[Boltzmann equation in r2SCAN, with Li's mass set to 65] chalcopyrite GaLiTe₂, temperature: 300, grain: 20, mass of: Li, mass: 65.0: orientation-averaged phonon thermal conductivity at room temperature from the Boltzmann transport equation using r²SCAN and a modified mass for one element = 3.59 W m-1 K-1, maximum directional κ_L at room temperature from the r2SCAN phonon Boltzmann transport equation with one element's mass modified = 4.21 W m-1 K-1, minimum over directions of the lattice thermal conductivity κ_l at room temperature from r2SCAN Boltzmann transport with mass substitution on one element = 3.27 W m-1 K-1, lattice thermal conductivity anisotropy κ_max/κ_min at room temperature with one element's mass changed (BTE, r2SCAN) = 1.29, direction-averaged κ_L at room temperature without isotope scattering (r2SCAN phonon BTE, modified atomic mass for one element) = 3.66 W m-1 K-1, r²SCAN BTE mode-averaged phonon linewidth normalized by frequency at room temperature with mass substitution on one element = 1.35 %
[G0W0 from r2SCAN] Au₂CaSi (space group Cmcm, orthorhombic): inelastic lifetime τ of 2 eV electrons in the G0W0 approximation = 6.0 fs, G0W0 electron inelastic scattering length at 2 eV = 3.7 nm, G0W0 electron inelastic scattering length at 5 eV = 0.7 nm, G0W0 hole lifetime at 2 eV = 6.0 fs, inelastic mean free path (IMFP) of 2 eV holes from G₀W₀ = 3.82 nm
[r2SCAN+U] Ta₂CoMg₂O₈ (space group C2/c, monoclinic) (remark: without scattering by spins): lattice thermal conductivity along the a axis at room temperature from the Boltzmann transport equation with r2SCAN+U = 4.47 W m-1 K-1, lattice contribution to the thermal conductivity along b at room temperature (Peierls–Boltzmann equation, r2SCAN with a Hubbard U correction) = 4.50 W m-1 K-1, phonon thermal conductivity in the c direction at room temperature from the BTE with r2SCAN+U force constants = 5.96 W m-1 K-1, maximum directional κ_L at room temperature from the r2SCAN+U phonon Boltzmann transport equation = 6.05 W m-1 K-1, r2SCAN+U BTE mean phonon thermal conductivity at room temperature neglecting phonon-isotope scattering = 4.99 W m-1 K-1
[r2SCAN+rVV10] Ga₂Mg₂Te₅ (space group P3̄m1, trigonal): computed energy gap = 0.44 eV
[HSE06 hybrid DFT] cuprite Cu₂O: E_f = -0.49 eV/atom; vs measured: formation enthalpy = -168.6 kJ/mol, or -0.5825 eV/atom (cubic)
[phonons alone in r2SCAN, at 300 K] Sc₃As₂S (space group Immm, orthorhombic): r2SCAN electron mean free path at room temperature, including any spin-orbit correction = 11.5 nm, resistivity due to electron-phonon scattering at room temperature = 16.70 μΩ cm
[r2SCAN+rVV10] SnIr₂Y₂ (space group P4/mbm, tetragonal): ρ = 10.69 g/cm3, energy relative to the most stable decomposition products = 152 meV per atom, E_coh = 6.22 eV/atom, Fermi-level density of states = 0.59 per eV per atom
[AMSET without the carriers' screening of phonons (r2SCAN's bands fitted to HSE06's, with spin-orbit coupling)] Y₂SeS₂ (space group Immm, orthorhombic): AMSET hole drift mobility at T = 600 K = 6 cm² V⁻¹ s⁻¹, peak thermoelectric power factor (PF) for holes calculated with AMSET at 600 K = 5.2 μW/(cm K²), S (AMSET, p = 10¹⁹ cm⁻³, T = 600 K) = 427 uV/K, peak p-type ZT at 600 K with an assumed lattice thermal conductivity = 0.27, μ_h (AMSET, 600 K, second-best axis) = 6 cm² V⁻¹ s⁻¹, polar optical phonon scattering rate of holes in the pure crystal at 600 K = 332.7 per ps